Computed values

Calculations on the (010) surface of SnGe2SeTe2 in Cm (8.3 Å film) with GGA-PBEsol yield a valence band maximum below the vacuum level of 4.70 eV.
Calculations on wurtzite InN (11-20) in P6_3mc (7.2 Å thick film) with GGA-PBEsol yield a valence band maximum below the vacuum level of 5.42 eV.
With r²SCAN, we obtain for BiSeI (010) in Pnma (8.4 Å thick film) a valence band maximum below the vacuum level of 6.09 eV. Measurements on BiSeI (Pnma) find an ionisation energy of 6.3 eV (approximate; BiOI contamination observed on sample surface).
With PW91, we obtain for the (001) surface of tetragonal BaO2 in I4/mmm (13.8 Å film) a valence band maximum below the vacuum level of 4.19 eV.
Calculations on vacancy-ordered double perovskite SnCs2Cl6 (111) (17.9 Å thick film) with PBE+D3 yield a valence band maximum below the vacuum level of 6.69 eV.
Calculations on the (010) surface of SiO2 in Pna21 (10.6 Å film) with GGA-PBE yield a valence band maximum below the vacuum level of 7.98 eV. Experiment gives SiO2 (amorphous) an ionisation energy of 9.4 eV.
Calculations on a two-dimensional (2D) nanosheet of InBiSe3 in P2_1/m (thickness of 2 layers) with PBEsol+D3 yield a valence band maximum below the vacuum level of 5.64 eV.
Calculations on zinc-blende GaN (110) (11.2 Å thick film) with BLYP yield a valence band maximum below the vacuum level of 5.46 eV. As measured, GaN (P63mc) has an ionisation energy of 7.5 eV (p-type; sum of electron affinity and band gap).
Calculations on a two-dimensional (2D) nanosheet of ordered Sb2Se1.5S1.5 in P2/m (thickness of 2 layers) with HSE yield a valence band maximum below the vacuum level of 5.57 eV.
Calculations on the (10-10) surface of LiGaS2 in P-3m1 (15.3 Å film) with PW91 yield a valence band maximum below the vacuum level of 6.32 eV.
Calculations on SnHfO4 (010) in Cmmm (13.8 Å thick film) with GGA-PBEsol yield a valence band maximum below the vacuum level of 7.24 eV.
Calculations on Ge substituting for Mn in a sheet of MnBi2Te4 (1 in 4) with GGA-PBE yield a valence band maximum below the vacuum level of 4.79 eV.